Within OFR2, B2NP (space group Pmn2_1, no. 31) is found to have a conduction-band effective mass of 0.64 m_0.
WRe2S2Se4 (space group Cm) was studied in r²SCAN+D3(BJ) (remark: doubtful: the gap is so narrow that the bands may be inverted), where its conduction-band effective mass equals 0.87 m_0.
CaSr3K2Rb2As4 (space group Fmm2, no. 42) was studied in r²SCAN+D3(BJ), where its conduction-band effective mass equals 0.26 m_0.
Within r²SCAN-L, BiIr4Hf4Sb3 (space group P-43m, no. 215) is found to have a conduction-band effective mass of 0.12 m_0.
RhMgCsCl6 (space group P312, no. 149) was studied in r²SCAN+D3(BJ) (remark: doubtful), where its conduction-band effective mass equals 4.94 m_0.
PdRbKH2 (space group Cmcm, no. 63) was studied in DFT-LDA, where its conduction-band effective mass equals 0.31 m_0.
Within DFT (PBEsol), Si2AsN3 (space group P2_1, no. 4) (remark: doubtful) is found to have a conduction-band effective mass of 0.67 m_0.
Sc2Se3 (space group R-3c) was studied in OFR2, where its conduction-band effective mass equals 1.08 m_0.
Within r2SCAN meta-GGA, AlLu2ScO6 (space group C2/m, no. 12) is found to have a conduction-band effective mass of 0.61 m_0.
Al2BeTe4 (space group I-4, no. 82) was studied in LAK, where its conduction-band effective mass equals 0.85 m_0.
GaIn4P5 (space group I-4, no. 82) was studied in r2SCAN meta-GGA, where its conduction-band effective mass equals 0.08 m_0.
LiAgK2TeSe (space group I2_12_12_1, no. 24) was studied in DFT-LDA, where its conduction-band effective mass equals 0.17 m_0.